Computed values

Q: What does PBEsol ΔSCF on r2SCAN+rVV10 geometries give for a surface O atom (bonded to Si, and to Ge of the adsorbate; 0.3 Å below the adsorbate-free surface's top heavy atom; one of 2 alike) beside the adsorbed product of the step O-H* + O-GeI3* → (O)2GeI2* + HI (earlier: GeI4 binds at O-H and loses I as HI) on a-SiO2 functionalized with OH at 4.1 groups/nm² (adsorbate coverage of 0.69 per nm²) (remark: its lab check passed, but had no case like this; one small patch, and a learned potential made the glass; the surface is metastable, as it has a lower form; the product may have lower forms)?
A: The O 1s binding energy (referenced to the vacuum level of the adsorbate-free surface, calibrated to one measured line) is 537.86 eV and the O 1s chemical shift referenced to the substrate's own O 1s line is -0.30 eV.

Task: estimate the r2SCAN ΔSCF on r2SCAN+rVV10 geometries result for an O atom (in a molecule with no bond to the surface; bonded to C; accepting 2 H bonds from O) of intact adsorbed butanal on hydroxylated α-Al2O3 (0001) facet with bridge-bonded OH at a surface concentration of 15.3/nm² (adsorbate coverage of 0.73 per nm²) (remark: less sure, as electrons probably drifted into a level that the hole pulls down).
Answer: O 1s binding energy (referenced to the vacuum level of the adsorbate-free surface, calibrated to one measured line) 536.69 eV, O 1s chemical shift referenced to the substrate's own O 1s line 2.45 eV and core-hole screening contribution to the O 1s BE shift relative to the substrate signal 0.29 eV

Task: estimate the PBEsol ΔSCF on r2SCAN+rVV10 geometries result for an O atom (bonded to C; one of 2 alike) of intact adsorbed Co(CO)3(NO) on Ir(111), with a quarter layer of O in fcc hollows (2×2) (coverage 0.98 per nm²) (remark: its lab check passed, but had no case like this; partly dissociated, with a bond stretched by over 18%; at best metastable, as a reacted form is lower).
Answer: O 1s core-level binding energy (CLBE, Fermi-level reference, aligned to one measured peak) 532.53 eV

Q: What does HSE06 ΔSCF on r2SCAN+rVV10 geometries give for a surface O atom (bonded to Hf, and to O of the adsorbate; 0.1 Å below the adsorbate-free surface's top heavy atom) beside intact adsorbed RuO4 on clean monoclinic HfO2(001) slab (adsorbate coverage of 0.95 per nm²) (remark: its lab check passed, but had no case like this; the surface is metastable, as it has a lower form; a bond of the surface opens; less sure, as electrons probably drifted into a level that the hole pulls down)?
A: The O 1s binding energy (referenced to the vacuum level of the adsorbate-free surface, calibrated to one measured line) is 537.77 eV and the O 1s chemical shift referenced to the substrate's own O 1s line is 1.72 eV.

Q: What does PBEsol ΔSCF on r2SCAN+rVV10 geometries give for a surface O atom (bonded to 3 La, and to Al of the adsorbate; 0.3 Å below the adsorbate-free surface's top heavy atom; one of 2 alike) beside the adsorbed product of the step O-H* + O-AlMe(OiPr)* → (O)2Al(OiPr)* + CH4 (earlier: AlMe2(OiPr) monomer binds at O-H and loses Me as CH4) on hydroxylated (0001) surface of hexagonal La2O3 with 10.0 OH groups per nm² (adsorbate coverage of 0.83 per nm²) (remark: its lab check passed, but had no case like this; one of several forms of this termination; the surface is metastable, as it has a lower form; the product may have lower forms; a little less sure, as it converged slowly)?
A: The O 1s binding energy (referenced to the vacuum level of the adsorbate-free surface, calibrated to one measured line) is 532.88 eV.

Task: estimate the PBEsol ΔSCF on r2SCAN+rVV10 geometries result for an O atom (bonded to C and Ti, and to Ti of the surface; one of 2 alike) of intact adsorbed Ti(OiPr)4 on clean C54-TiSi2(001) (adsorbate coverage of 0.64 per nm²) (remark: its lab check passed, but had no case like this; the thin slab distorts; the surface is metastable, as it has a lower form).
Answer: O 1s core-level binding energy (CLBE, Fermi-level reference, aligned to one measured peak) 531.45 eV

Q: What does r2SCAN ΔSCF on r2SCAN+rVV10 geometries give for an O atom (in C5HF4O2; bonded to C, and to 3 Ti of the surface; one of 2 alike) of reacted hexafluoroacetylacetone (enol) (split into C5HF4O2 (on Ti), 2 × F (on Ti) and H (on Ti)) on bare Ti(0001) (coverage 0.84 per nm²) (remark: its lab check passed, but had no case like this; other products may be lower)?
A: The O 1s core-level binding energy (CLBE, Fermi-level reference, aligned to one measured peak) is 532.70 eV.

Q: What does r2SCAN ΔSCF on r2SCAN+rVV10 geometries give for an O atom (bonded to C, and to Cu of the surface) of intact adsorbed acetic acid on bare Cu2O(111) surface (adsorbate coverage of 0.81 per nm²) (remark: its lab check passed, but had no case like this; another termination may be more stable; the surface is metastable, as it has a lower form; includes a rearrangement of the slab)?
A: The O 1s binding energy (referenced to the vacuum level of the adsorbate-free surface, calibrated to one measured line) is 538.02 eV, the O 1s chemical shift referenced to the substrate's own O 1s line is 2.29 eV, the O 1s XPS shift due to initial-state effects, measured from the substrate's own peak is 0.47 eV and the core-hole screening contribution to the O 1s BE shift relative to the substrate signal is 1.82 eV.

Q: What does HSE06 ΔSCF on r2SCAN+rVV10 geometries give for an O atom (in a molecule with no bond to the surface; bonded to H and C; accepting an H bond from N, donating an H bond to N) of intact adsorbed EtOH on Si3N4 (amorphous, 4.3 NH2 + 4.3 NH per nm²) (adsorbate coverage of 0.86 per nm²) (remark: its lab check passed, but had no case like this; one small patch, and a learned potential made the glass; the surface is metastable, as it has a lower form)?
A: The O 1s binding energy (referenced to the vacuum level of the adsorbate-free surface, calibrated to one measured line) is 536.38 eV.

Task: estimate the r2SCAN ΔSCF result for the mean line of the regular O atoms 3 to 5.5 Å from the metal in the amorphous HfO2 in a stack of TiN(111)/a-HfO2/TiN(111) stack with 5.2 extra O atoms per nm² (remark: one small model of the interface; the stack has a lower, rebuilt form; the oxide's binding energies are probably too high).
Answer: O 1s XPS peak position in binding energy (E_F = 0, calibrated to one measured peak) 531.85 eV

Q: What does PBEsol ΔSCF on r2SCAN+rVV10 geometries give for a surface O atom (bonded to 2 Zr, and to Zr of the adsorbate; 0.6 Å below the adsorbate-free surface's top heavy atom; one of 2 alike) beside the adsorbed product of the step O-H* + Zr(NEtMe)4 → O-Zr(NEtMe)3* + HNEtMe on hydroxylated (001) surface of monoclinic ZrO2 with 7.5 bridging OH groups per nm² (adsorbate coverage of 0.93 per nm²) (remark: its lab check passed, but had no case like this; the product may have lower forms)?
A: The O 1s binding energy (referenced to the vacuum level of the adsorbate-free surface, calibrated to one measured line) is 534.77 eV and the O 1s chemical shift referenced to the substrate's own O 1s line is -0.36 eV.

Task: estimate the r2SCAN ΔSCF on r2SCAN+rVV10 geometries result for a surface O atom (bonded to W of the adsorbate; accepting an H bond from O; 1.6 Å above the adsorbate-free surface's top heavy atom) beside reacted WF6 (turned into F6OW (with O from the slab, on Al)) on AlN(10-10) with one OH on each surface Al atom and one H on each surface N atom (adsorbate coverage of 1.08 per nm²) (remark: its lab check passed, but had no case like this; the surface is metastable, as it has a lower form; other products may be lower).
Answer: O 1s binding energy (referenced to the vacuum level of the adsorbate-free surface, calibrated to one measured line) 536.70 eV

Q: What does r2SCAN ΔSCF on r2SCAN+rVV10 geometries give for an O atom (bonded to C, and to Pd of the surface) of intact adsorbed acetic acid on bare Pd(111) (coverage 0.95 per nm²)?
A: The O 1s core-level binding energy (CLBE, Fermi-level reference, aligned to one measured peak) is 531.83 eV.

Q: What does RPBE ΔSCF on r2SCAN+rVV10 geometries give for an O atom (bonded to C, and to 2 Cu of the surface; one of 2 alike) of intact adsorbed Mo(CO)6 on bare Cu(100) (coverage 0.99 per nm²) (remark: its lab check passed, but had no case like this; at best metastable, as a reacted form is lower)?
A: The O 1s core-level binding energy (CLBE, Fermi-level reference, aligned to one measured peak) is 531.29 eV.

Q: What does r2SCAN ΔSCF on r2SCAN+rVV10 geometries give for an O atom (in CH3O; bonded to C, and to 2 Zn of the surface) of the adsorbed product of the step MeOH → OMe* + H* (MeOH dissociates at a bond to H) on clean (10-10) surface of wurtzite ZnO (adsorbate coverage of 0.75 per nm²) (remark: the product may have lower forms)?
A: The O 1s binding energy (referenced to the vacuum level of the adsorbate-free surface, calibrated to one measured line) is 536.03 eV, the O 1s chemical shift referenced to the substrate's own O 1s line is 0.56 eV, the O 1s XPS shift due to initial-state effects, measured from the substrate's own peak is -0.38 eV and the core-hole screening contribution to the O 1s BE shift relative to the substrate signal is 0.94 eV.

Task: estimate the PBEsol ΔSCF on r2SCAN+rVV10 geometries result for an O atom (in C9H21O3Ti; bonded to C and Ti; accepting an H bond from O; one of 3 alike) of the adsorbed product of the step O-H* + Ti(OiPr)4 → O-Ti(OiPr)3* + iPrOH on hydroxylated β-Ga2O3(010), with 5.8 terminal OH and 5.8 bridging OH per nm² (coverage 0.73 per nm²) (remark: its lab check passed, but had no case like this; the product may have lower forms).
Answer: O 1s binding energy (referenced to the vacuum level of the adsorbate-free surface, calibrated to one measured line) 536.44 eV and O 1s chemical shift referenced to the substrate's own O 1s line 0.66 eV